Task: estimate the rev-vdW-DF2 result for an ordered monolayer of the phosphonic acid C12H11O3P (R-PO(OH)2 → RPO3H* + H*, R = biphenyl-4-yl, H* on a surface anion) on bare m-HfO₂(-111) surface (2.29 molecules per nm², 1 per cell) (remark: this kind of calculation missed its lab check; such tilts were far too large).
Answer: tilt of the tails from the surface normal 57 degrees